Computed values

We ran DFT-HSE06 on the (110) surface of lanthanum diphosphide (Cc, No. 9) (top layer a half layer of P, then 2 P, from the bulk band edges) and found that its electron affinity is 4.03 eV. We ran DFT-r2SCAN on a neutral vacancy on the Ga sublattice in beta-gallium sesquioxide (C2/m, No. 12) (4i site at (0.09, 0, 0.29), Ga-rich conditions) and found that its formation energy is 9.58 eV. We ran r2SCAN with HSE06 band edges on a vacancy on the O sublattice in calcium bismuth tantalate (Cmc2_1, No. 36) (4a site, fractional coordinates 0, 0.33, 0.43, growth limit where the defect forms most readily) (remark: further charges may be stable) and found that its formation energy with Fermi level in mid gap is 0.82 eV. We ran r2SCAN with HSE06 band edges on Zn in an interstitial position in α-quartz silicon(IV) oxide (remark: further charges may be stable) and found that its transition level above valence band (+2/+1) is 4.55 eV, its transition level below conduction band (+2/+1) is 3.23 eV, its transition level above valence band (+1/0) is 4.81 eV and its transition level below conduction band (+1/0) is 2.97 eV. We ran DFT-r2SCAN on L12 ScIr3 (Pm-3m) and found that its calculated band gap is 0.00 eV. When Zn on Sn's site in Cu2ZnSnS4 (I-4) is calculated with r2SCAN with HSE06 band edges, the transition level above valence band (0/-1) is 0.06 eV, the transition level below conduction band (0/-1) is 1.25 eV, the transition level above valence band (-1/-2) is 0.43 eV and the transition level below conduction band (-1/-2) is 0.88 eV. We ran r2SCAN+rVV10 with HSE06 band edges on Ga on the Ge site in germanous oxide (Pca2_1, No. 29) (under the most favorable growth conditions for the defect) (remark: further charges may be stable) and found that its formation energy with Fermi level at valence band top (charge 0) is 1.13 eV and its formation energy with Fermi level at valence band top (charge -1) is 2.12 eV. When a self-localized electron in MgAl2SiN4 (I-42m, No. 121) is calculated with DFT-r2SCAN (remark: no self-trapped carrier was found), the trapping energy is 0.00 eV. We ran DFT-HSE06 on the (001) surface of marcasite-type RuSb2 (Pnnm) (ending in RuSb2 over RuSb2, from the bulk band edges) and found that its electron affinity is 4.03 eV. When F on the O site in NaBr·2H2O (P2_1/c, No. 14) (Wyckoff 4e, x = 0.22, y = 0.01, z = 0.72) is calculated with r2SCAN+rVV10 with HSE06 band edges, the transition level above valence band (+1/-1) is 2.66 eV and the transition level below conduction band (+1/-1) is 3.08 eV. When the (01-12) surface of nowackiite (Cu6Zn3As4S12) (top layer AsS, then AsS and Cu, from the bulk band edges) is calculated with DFT-HSE06, the ionization energy is 5.75 eV. When the (100) surface of Ti5AlSb2 (I4/mcm, No. 140) (top layer Ti, then Sb) is calculated with DFT-r2SCAN, the surface energy is 1.58 J/m². We ran DFT-HSE06 on mercury(I) molybdate (P2_1/c, No. 14) and found that its calculated layer band gap is 3.90 eV. When an O interstitial in InAlO3 (P6_3/mmc, No. 194) (under the most favorable growth conditions for the defect) is calculated with r2SCAN with HSE06 band edges (remark: further charges may be stable), the formation energy with Fermi level at valence band top (charge 0) is 3.35 eV, the formation energy with Fermi level at valence band top (charge -1) is 5.96 eV and the formation energy with Fermi level at valence band top (charge -2) is 8.61 eV. When migration of the S_O–V_O pair in tetragonal strontium titanium trioxide (q=+2) is calculated with RPA+ on r2SCAN's orbitals (remark: this method missed its lab check), the migration barrier (in all three dimensions) is 0.99 eV. When the (0001) surface of YMn6Ge6 (P6/mmm, No. 191) (top layer a half layer of Ge, then Ge) is calculated with DFT-r2SCAN, the surface energy is 1.69 J/m².